Task: estimate the harmonic transition-state theory on RPBE//rev-vdW-DF2 result for the elementary step cyclo[C(CCH)CHCH(O)CHCH]* + O* -> cyclo[C(CC)CHCH(O)CHCH]* + OH* on the Ru(10-11) surface.
Answer: log10 of the forward rate constant in s⁻¹ (200 °C, per site at unit coverages) -4.7, log10 of the forward rate constant in s⁻¹ (300 °C, per site at unit coverages) -1.5, log10 of the forward rate constant in s⁻¹ (400 °C, per site at unit coverages) 0.7 and log10 of the backward rate constant in s⁻¹ (300 °C, per site at unit coverages) 3.3

Q: What does harmonic transition-state theory on r²SCAN+rVV10//rev-vdW-DF2 give for decomposition of adsorbed Si(CH3)(OH) to adsorbed CH3 and adsorbed SiOH on the Mo(110) surface (remark: the same calculation in rev-vdW-DF2 missed its lab check on barriers)?
A: The log10 of the forward rate constant in s⁻¹ (200 °C) is 7.1, the log10 of the forward rate constant in s⁻¹ (300 °C) is 8.2, the log10 of the forward rate constant in s⁻¹ (400 °C) is 8.9 and the log10 of the backward rate constant in s⁻¹ (300 °C, per site at unit coverages) is 2.7.

Q: What does harmonic transition-state theory on RPBE//rev-vdW-DF2 give for CH2NH(ads) → CHNH(ads) + H(ads) on TiN(100) with mixed N/Ti termination?
A: The log10 of the forward rate constant in s⁻¹ (200 °C) is -2.4, the log10 of the forward rate constant in s⁻¹ (300 °C) is 0.0, the log10 of the forward rate constant in s⁻¹ (400 °C) is 1.7, the log10 of the backward rate constant in s⁻¹ (300 °C, per site at unit coverages) is 6.5 and the log10 of the reaction probability per collision from the gas (300 °C) is -12.7.

Q: What does harmonic transition-state theory on optB88-vdW//rev-vdW-DF2 give for the reaction dmap* → CH3N(CH3)CH2C(CH3)O* + H* on Al-terminated θ-CuAl2(001) (dmap: 1-dimethylamino-2-propoxide) (remark: the same calculation in rev-vdW-DF2 missed its lab check on barriers; the saddle has no imaginary mode on a rigid slab)?
A: The log10 of the forward rate constant in s⁻¹ (200 °C) is -4.0, the log10 of the forward rate constant in s⁻¹ (300 °C) is -1.0, the log10 of the forward rate constant in s⁻¹ (400 °C) is 1.1 and the log10 of the backward rate constant in s⁻¹ (300 °C, per site at unit coverages) is 0.1.

Q: What does harmonic transition-state theory on optB88-vdW//rev-vdW-DF2 give for the reaction cyclo[CH2CH2CH2CH2CH]* → cyclo[CH2CH2CH2CHCH]* + H* on Ni/Si-terminated NiSi(010) (axes b < a < c) (remark: the same calculation in rev-vdW-DF2 missed its lab check on barriers)?
A: The log10 of the forward rate constant in s⁻¹ (200 °C) is 3.0, the log10 of the forward rate constant in s⁻¹ (300 °C) is 4.8, the log10 of the forward rate constant in s⁻¹ (400 °C) is 6.0 and the log10 of the backward rate constant in s⁻¹ (300 °C, per site at unit coverages) is 0.8.

Task: estimate the harmonic transition-state theory on RPBE//rev-vdW-DF2 result for the reaction AlH(CH3)2Cl* → AlH(CH3)2* + Cl* on Al-terminated Al3Ta(110).
Answer: log10 of the forward rate constant in s⁻¹ (200 °C) 4.2, log10 of the forward rate constant in s⁻¹ (300 °C) 5.5, log10 of the forward rate constant in s⁻¹ (400 °C) 6.5 and log10 of the backward rate constant in s⁻¹ (300 °C, per site at unit coverages) 6.5

Q: What does harmonic transition-state theory on optB88-vdW//rev-vdW-DF2 give for the reaction Ni(dmap)* → Ni* + dmap* on Ni-terminated δ-Ni2Si(100) (axes b < a < c) (dmap: 1-dimethylamino-2-propoxide) (remark: the same calculation in rev-vdW-DF2 missed its lab check on barriers)?
A: The log10 of the forward rate constant in s⁻¹ (200 °C) is 0.0, the log10 of the forward rate constant in s⁻¹ (300 °C) is 2.4, the log10 of the forward rate constant in s⁻¹ (400 °C) is 4.0 and the log10 of the backward rate constant in s⁻¹ (300 °C, per site at unit coverages) is 2.1.

Task: estimate the harmonic transition-state theory on r²SCAN+rVV10//rev-vdW-DF2 result for the reaction CH3C(CH)CH2* → CH3C(CH)CH* + H* on W(110) (remark: the same calculation in rev-vdW-DF2 missed its lab check on barriers).
Answer: log10 of the forward rate constant in s⁻¹ (200 °C) 11.3, log10 of the forward rate constant in s⁻¹ (300 °C) 11.7, log10 of the forward rate constant in s⁻¹ (400 °C) 12.0 and log10 of the backward rate constant in s⁻¹ (300 °C, per site at unit coverages) 4.9

Q: What does harmonic transition-state theory on r²SCAN+rVV10//rev-vdW-DF2 give for CH2CHCHN(CH2)CH2(ads) → CH2NCH2(ads) + CH2CHCH(ads) on NiSi2(111) with Si termination (remark: the same calculation in rev-vdW-DF2 missed its lab check on barriers)?
A: The log10 of the forward rate constant in s⁻¹ (200 °C) is -1.4, the log10 of the forward rate constant in s⁻¹ (300 °C) is 1.3, the log10 of the forward rate constant in s⁻¹ (400 °C) is 3.1 and the log10 of the backward rate constant in s⁻¹ (300 °C, per site at unit coverages) is -1.2.

Task: estimate the harmonic transition-state theory on optB88-vdW//rev-vdW-DF2 result for CH2CH2I(ads) → C2H4(ads) + I(ads) on the Ni(111) surface (remark: the same calculation in rev-vdW-DF2 missed its lab check on barriers; the saddle is mainly another motion than the bond's breaking).
Answer: log10 of the forward rate constant in s⁻¹ (200 °C) 11.4, log10 of the forward rate constant in s⁻¹ (300 °C) 11.6, log10 of the forward rate constant in s⁻¹ (400 °C) 11.7 and log10 of the backward rate constant in s⁻¹ (300 °C, per site at unit coverages) -7.5

Q: What does harmonic transition-state theory on RPBE//rev-vdW-DF2 give for the reaction Ru(CH3NC(CH3)NCH2)(Me-amd)(CO)2* → Ru(Me-amd)(CO)2* + CH3NC(CH3)NCH2* on Ru/Si-terminated CsCl-type RuSi(110) (Me-amd: N,N'-dimethylacetamidinate)?
A: The log10 of the forward rate constant in s⁻¹ (200 °C) is 4.2, the log10 of the forward rate constant in s⁻¹ (300 °C) is 5.9, the log10 of the forward rate constant in s⁻¹ (400 °C) is 7.1 and the log10 of the backward rate constant in s⁻¹ (300 °C, per site at unit coverages) is -5.7.

Task: estimate the harmonic transition-state theory on r²SCAN+rVV10//rev-vdW-DF2 result for SiBrCH3* → CH3* + SiBr* on Si-terminated tetragonal WSi2(112) (remark: the same calculation in rev-vdW-DF2 missed its lab check on barriers; a much lower path may exist).
Answer: log10 of the forward rate constant in s⁻¹ (200 °C) -1.7, log10 of the forward rate constant in s⁻¹ (300 °C) 0.8, log10 of the forward rate constant in s⁻¹ (400 °C) 2.5 and log10 of the backward rate constant in s⁻¹ (300 °C, per site at unit coverages) -0.9

Q: What does harmonic transition-state theory on RPBE//rev-vdW-DF2 give for the reaction CH2C* → CHC* + H* on Si-terminated TaSi2(10-12) (remark: the surface itself rearranges)?
A: The log10 of the forward rate constant in s⁻¹ (200 °C) is 2.3, the log10 of the forward rate constant in s⁻¹ (300 °C) is 4.3, the log10 of the forward rate constant in s⁻¹ (400 °C) is 5.7 and the log10 of the backward rate constant in s⁻¹ (300 °C, per site at unit coverages) is 4.0.

Q: What does harmonic transition-state theory on optB88-vdW//rev-vdW-DF2 give for decomposition of adsorbed SiH(CH3)2 to adsorbed SiHCH3 and adsorbed CH3 on the Cu(111) surface (remark: the same calculation in rev-vdW-DF2 missed its lab check on barriers)?
A: The log10 of the forward rate constant in s⁻¹ (200 °C) is -1.3, the log10 of the forward rate constant in s⁻¹ (300 °C) is 1.1, the log10 of the forward rate constant in s⁻¹ (400 °C) is 2.8 and the log10 of the backward rate constant in s⁻¹ (300 °C, per site at unit coverages) is 9.3.

Task: estimate the harmonic transition-state theory on RPBE//rev-vdW-DF2 result for the reaction cyclo[CH2CH2CH2CH2CH2CH2]* → cyclo[CH2CH2CH2CH2CH2CH]* + H* on Mo/N-terminated β-Mo2N(001) (remark: the reactant is unbound in this method, so this means little).
Answer: log10 of the forward rate constant in s⁻¹ (200 °C) 2.1, log10 of the forward rate constant in s⁻¹ (300 °C) 3.8 and log10 of the forward rate constant in s⁻¹ (400 °C) 5.0

Q: What does harmonic transition-state theory on optB88-vdW//rev-vdW-DF2 give for the reaction IrF6* + Si* → IrF5* + SiF* on Ir(211) (remark: the same calculation in rev-vdW-DF2 missed its lab check on barriers)?
A: The log10 of the forward rate constant in s⁻¹ (200 °C, per site at unit coverages) is 9.9, the log10 of the forward rate constant in s⁻¹ (300 °C, per site at unit coverages) is 10.4, the log10 of the forward rate constant in s⁻¹ (400 °C, per site at unit coverages) is 10.8 and the log10 of the backward rate constant in s⁻¹ (300 °C, per site at unit coverages) is -13.5.

Task: estimate the harmonic transition-state theory on r²SCAN+rVV10//rev-vdW-DF2 result for the dissociation step CH3OH(a) → CH3(a) + OH(a) on the Si-terminated (10-11) slab of hexagonal MoSi2 (remark: the same calculation in rev-vdW-DF2 missed its lab check on barriers; a structure isn't fully relaxed).
Answer: log10 of the forward rate constant in s⁻¹ (200 °C) 6.9, log10 of the forward rate constant in s⁻¹ (300 °C) 8.2, log10 of the forward rate constant in s⁻¹ (400 °C) 9.1, log10 of the backward rate constant in s⁻¹ (300 °C, per site at unit coverages) -9.6 and log10 of the reaction probability per collision from the gas (300 °C) -2.3

Task: estimate the harmonic transition-state theory on RPBE//rev-vdW-DF2 result for the reaction Ni(tmeda)* → Ni(CH3N(CH2)CH2CH2N(CH3)CH3)* + H* on Al/Ni-terminated NiAl(110) (tmeda: tetramethylethylenediamine) (remark: the barrier may be too low, as DFT didn't follow the whole path).
Answer: log10 of the forward rate constant in s⁻¹ (200 °C) 3.9, log10 of the forward rate constant in s⁻¹ (300 °C) 5.5, log10 of the forward rate constant in s⁻¹ (400 °C) 6.7 and log10 of the backward rate constant in s⁻¹ (300 °C, per site at unit coverages) 10.9

Q: What does harmonic transition-state theory on r²SCAN+rVV10//rev-vdW-DF2 give for CH3CH(CH3)NCCHNC(C)CH3* → CH3CH(CH3)NCCHN* + CH3CC* on Al/Co-terminated CoAl(110) (remark: the same calculation in rev-vdW-DF2 missed its lab check on barriers; the program warned about an electronic state; the slab's lower magnetic state isn't used)?
A: The log10 of the forward rate constant in s⁻¹ (200 °C) is 6.2, the log10 of the forward rate constant in s⁻¹ (300 °C) is 7.5 and the log10 of the forward rate constant in s⁻¹ (400 °C) is 8.4.

Task: estimate the harmonic transition-state theory on r²SCAN+rVV10//rev-vdW-DF2 result for the reaction Rh(C2H4)2(Cp)* → Rh(cyclo[CCHCHCHCH])(C2H4)2* + H* on Rh(111) precovered with 1.9 (Cp) per nm² (slab area 1.57 × 10⁻¹⁴ cm² per cell) (remark: the same calculation in rev-vdW-DF2 missed its lab check on clean surfaces' barriers; the slab's lower magnetic state isn't used; may be too fast, as any rise to the separated fragments isn't counted).
Answer: log10 of the forward rate constant in s⁻¹ (200 °C) 10.0, log10 of the forward rate constant in s⁻¹ (300 °C) 10.5 and log10 of the forward rate constant in s⁻¹ (400 °C) 10.9

Q: What does harmonic transition-state theory on RPBE//rev-vdW-DF2 give for the reaction Co(Cp)* → Co* + (Cp)* on Si-terminated CoSi2(111)?
A: The log10 of the forward rate constant in s⁻¹ (200 °C) is -2.5, the log10 of the forward rate constant in s⁻¹ (300 °C) is 0.1, the log10 of the forward rate constant in s⁻¹ (400 °C) is 2.0 and the log10 of the backward rate constant in s⁻¹ (300 °C, per site at unit coverages) is 11.3.

Task: estimate the harmonic transition-state theory on r²SCAN+rVV10//rev-vdW-DF2 result for the reaction Ti(CH3CH(CH3)O)4* → Ti(CH3CH(CH3)O)3(CH3C(CH3)O)* + H* on Al-terminated Al3Ti(110) precovered with 5.9 CH3 per nm² (slab area 1.87 × 10⁻¹⁴ cm² per cell) (remark: the same calculation in rev-vdW-DF2 missed its lab check on clean surfaces' barriers; an adsorbed state may be short-lived; the barrier may be too low, as DFT didn't follow the whole path; may be too fast, as any rise to the separated fragments isn't counted).
Answer: log10 of the forward rate constant in s⁻¹ (200 °C) -5.5, log10 of the forward rate constant in s⁻¹ (300 °C) -3.2 and log10 of the forward rate constant in s⁻¹ (400 °C) -1.7

Q: What does harmonic transition-state theory on optB88-vdW//rev-vdW-DF2 give for the reaction Ti(N(CH3)2)3* → Ti(N(CH3)2)2* + N(CH3)2* on Al-terminated γ-TiAl(110) (remark: the same calculation in rev-vdW-DF2 missed its lab check on barriers; the program warned about an electronic state)?
A: The log10 of the forward rate constant in s⁻¹ (200 °C) is 2.3, the log10 of the forward rate constant in s⁻¹ (300 °C) is 4.1, the log10 of the forward rate constant in s⁻¹ (400 °C) is 5.4 and the log10 of the backward rate constant in s⁻¹ (300 °C, per site at unit coverages) is 3.7.

Task: estimate the harmonic transition-state theory on optB88-vdW//rev-vdW-DF2 result for the surface reaction CH3OH* → CH3O* + H* on the Si-terminated PtSi(011) surface (axes b < a < c) (remark: the same calculation in rev-vdW-DF2 missed its lab check on barriers).
Answer: log10 of the forward rate constant in s⁻¹ (200 °C) 10.9, log10 of the forward rate constant in s⁻¹ (300 °C) 11.2, log10 of the forward rate constant in s⁻¹ (400 °C) 11.4, log10 of the backward rate constant in s⁻¹ (300 °C, per site at unit coverages) -3.1 and log10 of the reaction probability per collision from the gas (300 °C) 0.0